DFT results

| Crystal | Space group | Theory | Remark | Density of states within about 0.2 eV of the Fermi energy [states/eV per atom] |
|---|---|---|---|---|
| monoclinic Al2Zn4Mg | C2/m | DFT-PBEsol | doubtful | 0.316 |